Calculated properties

* AgAlGa₃ (space group P6₃mc), (101̄0)-oriented surface, 7.7 Å slab: WC (remark: doubtful: it includes the strain energy of another functional's geometry) surface energy γ 0.80 J/m²
* Au₂InSr (space group P6₃/mmc), (101̄0)-oriented surface, 12.4 Å slab: DFT-HSE06 calculated bandgap energy 0.00 eV
* F₆MgTi (space group R3̄): DFT-PBEsol calculated maximum gap around the Fermi energy 4.720 eV, calculated energy separation between the highest filled and lowest empty states 4.720 eV
* MgBeSn2As4 (space group I-4), (100) surface, 14.4 Å film: vdW-DF2 electron affinity χ 4.09 eV
* FeNi₆Rh (space group P6̄m2), neutral antisite rhodium on the nickel sublattice (site 2 of 2), supercell size: 24 atoms: DFT-PBEsol DOS within ~0.4 eV of EF 1.192 states/eV per atom, spin polarization P close to the Fermi level -45.97 %, total magnetic moment per cell 22.67 Bohr magnetons, largest local spin magnetic moment μ_spin 2.938 Bohr magnetons
* SrV2O6 (space group C2/m), (010) surface, 7.3 Å film: DFT-r2SCAN surface energy γ 0.59 J/m²
* As₂BaNiV (space group I4̄m2): DFT-r2SCAN DOS within ~0.2 eV of EF 0.421 states/eV per atom, spin polarization P close to the Fermi level 42.27 %, VRH shear modulus G 35.51 GPa, Young's modulus (Voigt–Reuss–Hill average) 90.66 GPa, second-order elastic constant C11 126.8 GPa, second-order elastic constant C12 34.65 GPa
* BFe₄Lu (space group P6/mmm), neutral lutetium monovacancy (20-fold site), pure-element reservoirs, 36-atom supercell: MACE-MPA-0 (machine-learned potential) E_f 3.86 eV
* Br₂ClIn (space group C2), two-dimensional (2D) nanosheet, thickness 1 layer: rVV10 cleavage energy 0.23 J/m²
* WNiSi (space group Pnma), (001) surface, 6.9 Å film: DFT-PBEsol surface energy γ 2.93 J/m²
* Li₃O₄Os (space group C2/m), (0 1 0)-oriented surface, 5.8 Å slab: DFT-PBEsol (remark: not the ground state; doubtful: the cell isn't fully relaxed) largest local spin magnetic moment μ_spin 1.325 Bohr magnetons
* Mo₂SSe₂Te (space group R3m): DFT-r2SCAN calculated maximum gap around the Fermi energy 0.518 eV, calculated energy separation between the highest filled and lowest empty states 0.518 eV
* AlFr₂Sb₂ (space group C2/c): mBEEF (remark: doubtful: the average over energy may be far from the value at the Fermi level itself, and can even change the other way) DOS within ~0.4 eV of EF 0.784 states/eV per atom
* Br₂ISc (space group C2/m), two-dimensional (2D) nanosheet, thickness 1 layer: HISS ionization potential 7.89 eV
* AlCdSbSe (space group R3m), (112̄0)-oriented surface, 15.2 Å slab: DFT-HSE06 mean nearest-neighbour (NN) spacing 2.535 angstrom, z_max − z_min of the slab's atomic positions 13.68 angstrom, shortest nearest-neighbor distance 2.357 angstrom
* As₂CoO₆ (space group P3̄1m), (112̄0)-oriented surface, 9.6 Å slab: HISS (remark: not the ground state) ionization potential 9.35 eV